Relaxed structures from a DFT study of an O vacancy near the interface of Al2O3 on In-terminated InP(001)

They can include metastable forms and reference structures, such as a clean host or a free molecule. Learned potentials proposed many of the starting structures, and made any amorphous part.

A periodic cell (Al58H2In56O97P48, charge +2), relaxed in r2SCAN:
261
Lattice="11.8136 0 0 0 11.8136 0 0.3338 0.4991 31.6408" pbc="T T T"
In 6.46 5.67 0.005
In 0.512 0.134 0.052
O 7.922 10.855 0.094
In 9.043 3.071 0.217
In 2.784 3.292 0.227
In 11.553 6.296 0.156
In 6.096 0.054 0.402
In 8.956 9.234 0.911
In 2.954 9.083 0.957
P 4.528 4.746 1.546
P 7.425 1.786 1.701
P 10.329 4.682 1.714
P 7.324 7.49 1.726
P 1.545 1.715 1.809
P 1.378 7.423 1.834
P 10.662 10.8 1.854
P 4.562 10.647 1.989
In 5.908 3.283 3.147
In 8.979 0.321 3.201
In 0.034 3.21 3.191
In 3.081 6.089 3.208
In 8.851 6.119 3.244
In 5.986 9.005 3.332
In 0.065 9.13 3.302
In 2.989 0.335 3.361
P 4.538 1.794 4.731
P 10.372 1.804 4.742
P 1.557 4.649 4.681
P 7.383 4.67 4.733
P 10.365 7.613 4.699
P 7.501 10.589 4.663
P 4.43 7.615 4.762
P 1.559 10.585 4.784
In 0.077 6.157 6.146
In 6.005 0.251 6.152
In 11.849 0.282 6.179
In 3.011 3.214 6.205
In 8.888 3.238 6.217
In 5.944 6.163 6.216
In 8.929 9.119 6.183
In 3.013 9.127 6.256
P 1.521 1.748 7.675
P 7.431 1.736 7.684
P 4.461 4.7 7.694
P 10.395 4.72 7.664
P 1.509 7.64 7.681
P 7.424 7.671 7.668
P 4.509 10.628 7.675
P 10.38 10.612 7.666
In 3.007 0.28 9.137
In 8.912 0.267 9.148
In 5.954 3.23 9.138
In 11.858 3.234 9.138
In 8.916 6.201 9.123
In 11.848 9.136 9.13
In 2.983 6.174 9.153
In 5.96 9.147 9.152
P 4.468 1.776 10.625
P 10.383 1.758 10.628
P 1.485 4.732 10.649
P 7.442 4.721 10.607
P 4.483 7.642 10.62
P 10.373 7.673 10.633
P 1.492 10.634 10.61
P 7.423 10.627 10.648
In 2.954 9.113 12.015
In 5.978 0.347 12.093
In 11.846 0.291 12.114
In 2.987 3.256 12.073
In 8.914 3.252 12.076
In 5.982 6.191 12.095
In 11.806 6.191 12.129
In 8.898 9.14 12.094
P 4.434 10.619 13.434
P 1.479 1.837 13.577
P 7.449 1.841 13.61
P 4.504 4.696 13.568
P 10.333 4.704 13.648
P 7.479 7.633 13.62
P 1.476 7.705 13.576
P 10.302 10.663 13.601
In 3.008 0.302 14.881
In 2.965 6.16 14.937
In 5.995 9.267 14.874
In 11.727 9.126 15.021
In 8.896 0.376 15.113
In 5.937 3.252 15.117
In 11.83 3.273 15.132
In 8.851 6.103 15.184
P 4.544 7.696 16.275
P 1.336 10.819 16.349
P 4.626 1.511 16.442
P 1.591 4.745 16.538
P 7.272 10.773 16.481
P 10.447 7.532 16.627
P 10.394 1.791 16.709
P 7.294 4.72 16.838
In 2.932 9.204 17.322
In 2.997 2.926 17.631
In 8.713 9.044 17.553
In 5.916 6.567 18.046
In 0.303 0.506 18.169
In 8.765 3.07 18.192
In 0.366 6.299 18.2
In 6.027 0.357 18.409
O 1.688 7.849 18.405
O 7.178 8.063 18.682
O 1.507 2.045 18.832
O 7.809 1.408 19.108
O 4.264 3.416 19.205
O 2.749 10.122 19.259
O 8.642 10.176 19.37
H 9.676 4.338 19.461
O 4.262 0.684 19.672
O 0.564 4.586 19.706
Al 1.437 8.989 19.709
O 4.631 6.34 19.782
Al 7.11 9.317 19.948
O 5.633 10.29 19.853
O 11.555 9.293 19.989
O 11.551 11.749 20.079
O 11.053 6.826 20.205
Al 1.104 2.978 20.273
Al 4.099 4.718 20.301
Al 10.144 10.608 20.294
Al 3.97 10.867 20.318
Al 10.929 5.145 20.486
Al 4.365 2.131 20.754
Al 7.932 1.306 20.921
O 11.359 2.465 20.997
O 6.222 2.007 21.084
Al 3.56 7.029 21.099
O 2.298 8.21 21.067
O 2.614 2.912 21.242
O 9.527 0.415 21.312
O 2.861 5.456 21.412
Al 10.945 8.232 21.377
O 7.206 8.345 21.44
O 8.451 2.958 21.647
O 4.853 3.851 21.647
O 9.649 9.511 21.595
Al 11.387 0.747 21.748
O 3.095 10.574 21.939
Al 6.647 3.568 22.094
O 7.313 11.833 22.121
Al 10.136 3.089 22.191
O 10.601 4.792 22.16
O 4.258 0.996 22.303
Al 6.345 7.114 22.37
O 4.639 7.263 22.445
O 1.217 0.917 22.517
O 6.911 5.383 22.507
Al 3.118 4.083 22.616
O 9.87 7.328 22.638
O 0.301 8.935 22.619
Al 2.095 9.176 22.586
Al 8.569 8.572 22.661
Al 5.941 0.943 22.788
Al 8.934 11.469 23.01
Al 2.787 12.048 23.006
O 10.82 11.426 23.179
O 10.973 2.305 23.494
O 6.473 2.572 23.54
Al 10.31 5.899 23.533
O 1.605 3.805 23.695
O 7.416 7.522 23.798
O 2.688 8.06 23.837
Al 1.041 2.055 23.942
O 4.138 4.883 23.866
O 8.503 9.881 23.88
Al 11.692 10.129 23.904
O 8.814 1.085 24.127
O 1.698 10.371 24.142
Al 7.499 5.779 24.19
Al 3.744 6.661 24.173
O 9.063 4.998 24.399
O 2.776 1.274 24.492
O 11.701 6.271 24.547
O 6.162 12.136 24.544
Al 7.29 1.667 24.789
Al 1.167 5.062 24.928
Al 10.29 1.576 25.112
O 5.124 6.88 25.182
Al 2.282 9.074 25.243
Al 8.054 8.91 25.35
O 0.268 1.391 25.397
Al 5.034 4.715 25.425
O 6.816 4.755 25.403
O 10.931 9.467 25.353
O 2.574 5.923 25.485
O 6.297 9.473 25.644
O 9.239 7.472 25.661
Al 11.317 7.701 25.811
Al 3.679 1.444 26.035
O 10.2 3.231 26.01
Al 8.543 4.021 25.955
Al 6.033 11.186 26.04
O 4.593 3.025 26.082
O 7.783 2.43 26.242
O 1.17 8.28 26.334
O 3.594 8.988 26.349
Al 5.255 8.195 26.406
O 1.027 4.232 26.482
O 9.719 12.207 26.451
O 4.547 11.842 26.686
O 8.593 9.663 26.899
Al 10.262 10.463 26.881
Al 0.755 0.931 26.994
O 4.519 5.286 27.107
Al 2.62 5.067 27.22
O 11.027 6.545 27.155
Al 9.24 6.624 27.229
O 12.066 11.117 27.2
O 2.385 1.442 27.285
Al 11.403 3.535 27.275
O 6.703 7.393 27.296
O 8.684 4.982 27.449
O 6.919 12.023 27.374
Al 8.422 1.198 27.572
Al 2.526 8.125 27.678
Al 4.832 3.602 27.88
O 11.538 1.942 28.043
O 1.921 6.449 28.135
O 4.281 7.624 28.191
Al 5.672 6.23 28.254
Al 7.688 8.808 28.275
O 3.084 3.762 28.397
O 10.788 9.413 28.416
Al 12.049 6.139 28.526
Al 5.376 12.135 28.507
O 4.887 2.032 28.59
O 6.246 4.522 28.607
O 6.087 9.619 28.557
O 8.696 2.603 28.725
O 8.872 7.43 28.696
O 11.67 4.425 28.814
O 1.956 9.5 28.83
Al 0.374 10.369 28.782
Al 3.063 1.897 28.935
Al 7.962 4.166 28.931
O 9.209 12.044 28.995
O 3.682 11.906 29.293
Al 10.596 1.246 29.415
Al 5.149 8.504 29.499
Al 10.032 8.376 29.698
O 11.466 7.098 29.797
O 8.453 9.495 29.786
O 5.968 6.983 29.927
Al 2.999 10.474 29.93
O 11.758 11.721 29.881
Al 8.047 11.172 29.995
O 6.444 11.979 29.986
O 1.74 2.14 30.135
Al 0.576 3.491 30.185
O 8.151 4.789 30.615
O 4.11 9.279 30.627
O 10.911 2.493 30.729
H 4.303 2.965 30.872
O 1.302 4.742 31.188
O 10.43 8.469 31.434
O 2.111 10.828 31.391

A periodic cell (Al58H2In56O97P48), relaxed in r2SCAN:
261
Lattice="11.8136 0 0 0 11.8136 0 0.3338 0.4991 31.6408" pbc="T T T"
In 6.46 5.718 0.016
In 0.515 0.13 0.08
In 8.997 3.051 0.148
O 7.909 10.875 0.121
In 2.78 3.308 0.243
In 11.505 6.311 0.177
In 6.067 0.053 0.428
In 8.925 9.243 0.925
In 2.939 9.089 1.007
P 4.517 4.774 1.549
P 7.407 1.796 1.697
P 10.283 4.656 1.691
P 1.539 1.722 1.823
P 1.351 7.42 1.847
P 7.305 7.503 1.76
P 10.647 10.796 1.86
P 4.546 10.654 2.033
In 5.887 3.292 3.142
In 8.959 0.324 3.197
In 11.815 3.208 3.184
In 3.055 6.082 3.221
In 8.837 6.105 3.247
In 0.041 9.124 3.316
In 2.966 0.341 3.389
In 5.966 9.004 3.368
P 4.528 1.8 4.736
P 10.354 1.793 4.742
P 1.531 4.635 4.681
P 7.364 4.663 4.732
P 10.345 7.599 4.702
P 7.494 10.588 4.671
P 4.406 7.601 4.776
P 1.538 10.576 4.79
In 5.989 0.245 6.159
In 11.824 0.267 6.192
In 2.989 3.205 6.215
In 8.864 3.222 6.218
In 5.923 6.144 6.23
In 11.868 6.141 6.154
In 8.911 9.104 6.195
In 2.986 9.113 6.269
P 1.504 1.728 7.672
P 7.416 1.72 7.683
P 4.443 4.68 7.702
P 10.37 4.699 7.652
P 1.486 7.619 7.68
P 7.407 7.65 7.667
P 4.491 10.614 7.662
P 10.364 10.59 7.672
In 2.992 0.256 9.144
In 11.829 3.211 9.136
In 8.893 6.17 9.133
In 11.825 9.104 9.149
In 8.892 0.248 9.161
In 5.932 3.198 9.156
In 2.961 6.155 9.164
In 5.936 9.128 9.152
P 4.457 1.732 10.629
P 10.367 1.736 10.622
P 1.463 4.698 10.628
P 7.417 4.694 10.607
P 4.46 7.63 10.609
P 10.357 7.627 10.63
P 1.484 10.601 10.599
P 7.395 10.605 10.631
In 2.947 9.098 12.041
In 5.962 0.3 12.129
In 11.839 0.259 12.112
In 2.956 3.218 12.068
In 8.887 3.218 12.092
In 11.796 6.14 12.143
In 5.941 6.162 12.1
In 8.861 9.101 12.078
P 4.451 4.666 13.539
P 4.424 10.576 13.482
P 10.276 10.626 13.534
P 1.492 1.775 13.566
P 7.426 1.8 13.609
P 10.336 4.649 13.636
P 7.434 7.613 13.588
P 1.475 7.662 13.565
In 5.943 9.173 14.948
In 3.014 0.278 14.953
In 2.962 6.132 14.968
In 11.722 9.13 14.964
In 8.916 0.341 15.113
In 11.77 3.126 15.137
In 5.933 3.269 15.111
In 8.801 6.055 15.135
P 4.529 7.584 16.406
P 1.334 10.743 16.354
P 7.249 10.75 16.447
P 4.617 1.546 16.488
P 1.532 4.671 16.494
P 10.416 7.546 16.519
P 10.344 1.719 16.708
P 7.386 4.619 16.733
In 2.873 9.1 17.387
In 8.711 9.05 17.529
In 2.981 2.955 17.703
In 6.128 6.391 18.019
In 0.267 6.212 18.075
In 0.253 0.474 18.158
In 6.085 0.361 18.425
O 1.6 7.777 18.52
In 9.015 3.223 18.581
O 7.192 8.045 18.62
O 1.506 1.975 18.858
O 7.838 1.254 19.118
O 2.634 10.207 19.227
O 4.134 3.598 19.305
O 8.626 10.074 19.407
H 10.861 6.358 19.592
O 4.31 0.74 19.714
O 0.745 4.547 19.825
Al 1.373 9 19.769
O 5.582 10.255 19.806
Al 7.051 9.255 19.92
O 5.391 6.173 20.039
O 11.439 9.03 20.09
O 11.59 11.556 20.098
Al 1.152 2.904 20.314
Al 10.102 10.498 20.329
Al 3.936 10.896 20.259
Al 4.203 4.93 20.424
Al 4.43 2.237 20.746
Al 7.971 1.332 20.898
Al 11.672 5.566 20.884
O 6.295 2.148 21.042
O 11.418 2.37 21.035
O 2.413 8.589 21.141
O 9.561 0.387 21.312
O 2.606 2.746 21.361
O 2.767 5.368 21.438
O 7.082 8.259 21.426
Al 5.963 6.839 21.648
Al 11.38 0.665 21.723
O 8.512 2.977 21.686
O 4.829 3.885 21.708
O 0.59 6.926 21.676
O 9.635 9.575 21.74
Al 11.107 8.363 21.754
Al 2.466 7.038 21.893
O 3.155 10.85 21.974
Al 10.214 3.169 22.118
Al 6.708 3.633 22.09
O 10.662 4.875 22.146
O 7.328 11.904 22.122
O 4.377 1.218 22.343
O 4.375 7.018 22.399
O 6.836 5.47 22.479
O 1.161 0.893 22.606
Al 3.129 3.975 22.637
O 9.865 7.376 22.629
Al 8.447 8.572 22.688
O 0.369 9.367 22.721
Al 2.153 9.531 22.659
Al 6.017 1.036 22.81
Al 2.871 0.567 22.901
Al 8.955 11.494 23.02
O 10.813 11.579 23.323
O 10.947 2.494 23.562
O 6.519 2.658 23.557
Al 10.232 5.936 23.552
O 1.562 3.858 23.679
O 2.545 7.924 23.669
Al 0.941 2.134 23.941
O 8.488 9.98 23.895
O 4.116 4.72 23.959
O 7.593 7.683 24.016
O 8.798 1.132 24.144
Al 3.853 6.537 24.125
Al 11.795 10.388 24.118
Al 7.23 5.985 24.198
O 8.913 5.161 24.405
O 1.842 10.325 24.365
O 2.776 1.401 24.485
O 6.154 0.417 24.578
O 11.632 6.307 24.594
Al 7.307 1.739 24.813
Al 1.125 5.12 24.906
O 5.324 6.854 24.96
Al 10.254 1.647 25.103
Al 2.272 8.833 25.23
Al 8.119 8.946 25.309
O 12.051 1.407 25.403
Al 5.058 4.476 25.427
O 6.777 4.751 25.393
O 2.562 5.985 25.42
O 10.951 9.571 25.43
O 6.315 9.553 25.609
O 9.379 7.593 25.806
Al 8.494 4.127 25.904
Al 11.26 7.74 25.884
Al 3.664 1.385 26.04
O 10.17 3.32 26.032
Al 6.06 11.242 26.048
Al 5.377 8.17 26.138
O 4.64 2.908 26.166
O 7.783 2.503 26.266
O 3.644 8.659 26.286
O 1.144 8.252 26.407
O 9.696 0.47 26.493
O 1.036 4.243 26.453
O 4.534 11.796 26.709
O 8.54 9.731 26.917
Al 10.213 10.522 26.906
Al 0.733 0.961 26.996
O 4.485 5.275 27.017
Al 2.606 5.052 27.177
O 11.043 6.488 27.209
O 12.037 11.161 27.235
O 2.376 1.421 27.292
Al 11.397 3.581 27.268
Al 9.277 6.634 27.279
O 6.567 7.448 27.294
O 6.905 12.081 27.409
O 8.595 5.041 27.453
Al 8.395 1.287 27.602
Al 2.549 8.052 27.744
Al 4.803 3.598 27.93
O 11.533 1.979 28.053
O 1.904 6.391 28.13
Al 5.546 6.298 28.278
Al 7.632 8.861 28.275
O 3.059 3.756 28.385
O 10.774 9.426 28.428
O 4.145 7.542 28.485
Al 5.368 12.118 28.536
Al 12.055 6.125 28.574
O 6.039 9.681 28.61
O 4.869 2.028 28.657
O 6.138 4.598 28.665
O 8.819 7.472 28.702
O 8.548 2.664 28.786
O 11.671 4.417 28.839
O 1.972 9.49 28.841
Al 0.387 10.35 28.768
Al 3.05 1.873 28.942
Al 7.868 4.242 28.927
O 9.212 12.114 29.034
O 3.66 11.895 29.314
Al 10.661 1.211 29.426
Al 5.141 8.537 29.563
Al 9.992 8.406 29.699
O 11.461 7.122 29.815
O 8.44 9.547 29.783
O 6.07 7.069 29.939
O 11.791 11.694 29.897
Al 2.992 10.466 29.968
Al 8.046 11.221 30.013
O 6.433 12.002 30.022
O 1.736 2.126 30.147
Al 0.578 3.48 30.194
O 8.121 4.842 30.62
O 10.915 2.473 30.733
O 4.133 9.331 30.711
H 4.296 2.974 30.9
O 1.295 4.731 31.203
O 10.37 8.459 31.444
O 2.096 10.818 31.428

A periodic cell (Al58H2In56O97P48), relaxed in r2SCAN:
261
Lattice="11.8136 0 0 0 11.8136 0 0.3338 0.4991 31.6408" pbc="T T T"
In 6.454 5.754 0.001
In 0.521 0.128 0.099
In 8.978 3.069 0.145
O 7.904 10.864 0.135
In 2.769 3.332 0.247
In 11.495 6.322 0.175
In 6.066 0.05 0.44
In 8.934 9.244 0.942
In 2.946 9.085 1.02
P 4.524 4.788 1.54
P 7.409 1.798 1.697
P 10.284 4.661 1.69
P 1.549 1.731 1.829
P 1.353 7.417 1.85
P 7.311 7.507 1.77
P 10.655 10.799 1.87
P 4.549 10.655 2.044
In 5.897 3.304 3.138
In 8.967 0.333 3.202
In 11.822 3.217 3.186
In 3.065 6.086 3.223
In 8.848 6.109 3.252
In 0.056 9.127 3.324
In 2.978 0.352 3.397
In 5.978 9.01 3.377
P 4.549 1.806 4.736
P 10.371 1.796 4.743
P 1.549 4.635 4.681
P 7.38 4.662 4.733
P 10.363 7.599 4.707
P 7.512 10.591 4.674
P 4.422 7.6 4.779
P 1.556 10.58 4.793
In 6.012 0.25 6.162
In 11.845 0.272 6.195
In 3.011 3.208 6.218
In 8.885 3.228 6.223
In 0.081 6.144 6.157
In 5.948 6.147 6.232
In 8.933 9.108 6.2
In 3.01 9.118 6.272
P 1.531 1.726 7.674
P 7.445 1.719 7.685
P 4.475 4.676 7.699
P 10.405 4.695 7.653
P 1.516 7.621 7.681
P 7.437 7.647 7.669
P 4.522 10.611 7.665
P 10.392 10.591 7.674
In 3.023 0.255 9.145
In 11.86 3.207 9.145
In 8.941 6.176 9.133
In 8.926 0.251 9.164
In 5.967 3.2 9.158
In 3.001 6.157 9.16
In 5.968 9.124 9.158
In 11.856 9.106 9.152
P 4.489 1.731 10.627
P 10.407 1.725 10.634
P 1.502 4.704 10.619
P 7.476 4.684 10.594
P 4.506 7.613 10.614
P 10.398 7.631 10.639
P 1.524 10.595 10.601
P 7.438 10.598 10.628
In 2.978 9.077 12.036
In 11.876 0.239 12.126
In 5.998 0.292 12.115
In 2.996 3.231 12.06
In 8.936 3.221 12.103
In 11.853 6.148 12.146
In 6.027 6.159 12.092
In 8.906 9.111 12.095
P 4.542 4.647 13.512
P 4.471 10.551 13.459
P 1.518 1.794 13.555
P 7.473 1.775 13.594
P 10.384 4.671 13.634
P 7.501 7.605 13.6
P 1.512 7.669 13.59
P 10.349 10.591 13.571
In 3.026 0.248 14.886
In 3.096 6.17 14.905
In 6.01 9.175 14.94
In 8.964 0.324 15.103
In 11.773 3.13 15.135
In 5.988 3.228 15.108
In 11.705 9.04 15.076
In 8.942 6.126 15.19
P 1.324 10.804 16.332
P 4.692 1.408 16.437
P 1.758 4.568 16.374
P 4.567 7.634 16.427
P 7.353 10.697 16.458
P 10.315 1.775 16.716
P 7.451 4.617 16.666
P 10.58 7.426 16.714
In 2.937 9.234 17.355
In 8.828 8.986 17.549
In 3.062 2.793 17.643
In 6.234 6.387 17.939
In 0.223 0.542 18.141
In 1.18 5.976 18.311
O 1.571 7.988 18.434
In 6.114 12.075 18.4
In 8.945 3.252 18.621
O 7.247 8.035 18.603
O 1.442 2.102 18.834
O 7.737 1.274 19.184
O 4.339 3.443 19.156
O 2.642 10.335 19.226
O 8.603 10.092 19.402
Al 1.366 9.163 19.724
O 4.324 0.717 19.815
O 0.326 4.639 19.759
O 2.824 5.862 19.836
O 5.582 10.214 19.791
Al 7.062 9.209 19.914
O 5.622 6.018 19.952
Al 4.254 4.896 20.132
O 11.474 9.136 20.114
O 11.518 11.636 20.081
H 10.322 6.72 20.167
Al 0.999 3.052 20.262
Al 10.071 10.511 20.336
Al 3.963 10.877 20.298
Al 4.407 2.3 20.626
Al 11.3 5.674 20.892
Al 7.881 1.321 20.951
O 11.341 2.411 21.049
O 2.418 8.617 21.066
O 6.182 2.126 21.154
O 2.512 3.135 21.178
Al 2.48 6.889 21.21
O 9.474 0.376 21.347
O 6.996 8.198 21.438
O 0.708 6.766 21.543
O 4.758 3.972 21.589
Al 5.898 6.724 21.566
Al 11.346 0.698 21.715
O 8.423 2.979 21.724
Al 11.088 8.32 21.697
O 9.601 9.483 21.677
Al 6.655 3.671 22.11
O 4.073 6.628 22.114
O 3.28 10.819 22.052
Al 10.132 3.169 22.162
O 7.207 11.955 22.206
O 10.578 4.858 22.269
O 4.088 1.589 22.495
O 6.761 5.474 22.526
O 1.183 0.945 22.567
O 9.909 7.386 22.729
Al 8.439 8.531 22.685
Al 2.231 9.397 22.663
Al 5.855 1.146 22.814
Al 3.322 3.492 22.777
O 0.414 9.21 22.751
Al 8.901 11.515 23.038
Al 2.792 0.407 23.076
O 10.821 11.524 23.245
O 10.885 2.436 23.57
O 6.436 2.719 23.597
O 1.622 3.718 23.699
Al 10.175 5.942 23.663
O 2.851 8.126 23.776
O 4.126 4.601 23.936
O 8.497 9.974 23.86
Al 0.867 2.091 23.953
Al 3.733 6.486 23.989
O 7.598 7.688 24.044
Al 11.791 10.33 24.056
O 8.751 1.11 24.181
Al 7.118 6.019 24.241
O 1.845 10.429 24.298
O 8.826 5.172 24.454
O 6.01 0.475 24.59
O 2.724 1.29 24.613
O 11.643 6.254 24.613
O 5.274 6.873 24.744
Al 7.242 1.74 24.809
Al 1.131 5.046 24.851
Al 10.195 1.662 25.16
O 2.547 5.944 25.317
Al 2.377 8.979 25.258
Al 8.145 8.957 25.294
O 11.995 1.406 25.429
Al 5.013 4.433 25.434
O 10.969 9.587 25.421
O 6.71 4.783 25.457
O 6.319 9.578 25.556
O 9.424 7.601 25.775
Al 8.437 4.144 25.93
Al 11.32 7.747 25.863
O 10.138 3.339 26.046
Al 5.38 8.16 25.992
Al 3.644 1.352 26.125
Al 6.02 11.243 26.052
O 4.606 2.884 26.198
O 7.758 2.505 26.25
O 1.03 4.223 26.436
O 1.205 8.303 26.36
O 3.704 8.705 26.362
O 9.672 0.474 26.522
O 4.505 11.754 26.773
O 8.541 9.733 26.898
Al 10.223 10.523 26.9
Al 0.715 0.97 27.014
O 4.438 5.29 26.981
Al 2.581 5.041 27.158
O 11.066 6.52 27.206
O 6.503 7.447 27.205
O 12.031 11.167 27.247
Al 11.386 3.59 27.268
Al 9.3 6.651 27.253
O 2.351 1.414 27.359
O 6.884 12.088 27.398
O 8.587 5.071 27.464
Al 8.362 1.299 27.62
Al 2.57 8.062 27.747
Al 4.778 3.606 27.947
O 11.51 1.99 28.062
O 1.891 6.402 28.078
Al 5.512 6.326 28.247
Al 7.616 8.88 28.257
O 3.041 3.771 28.398
O 10.772 9.434 28.425
Al 12.059 6.138 28.574
O 4.111 7.513 28.56
O 6.029 9.69 28.6
Al 5.355 12.109 28.558
O 4.855 2.03 28.667
O 6.1 4.631 28.653
O 8.804 7.495 28.66
O 8.47 2.689 28.777
O 11.672 4.43 28.832
Al 0.385 10.354 28.779
Al 7.834 4.278 28.929
O 1.972 9.497 28.85
Al 3.041 1.881 28.991
O 9.194 12.15 29.061
Al 10.664 1.212 29.443
O 3.656 11.91 29.368
Al 5.14 8.547 29.563
Al 9.973 8.416 29.686
O 11.453 7.13 29.811
O 8.435 9.56 29.762
O 6.126 7.108 29.898
O 11.788 11.697 29.91
Al 2.987 10.466 29.989
Al 8.045 11.227 30.029
O 6.433 12.003 30.031
O 1.713 2.137 30.173
Al 0.561 3.495 30.201
O 8.104 4.866 30.619
O 10.894 2.494 30.729
O 4.146 9.345 30.724
H 4.265 2.998 30.879
O 1.283 4.752 31.2
O 10.351 8.463 31.432
O 2.083 10.804 31.447
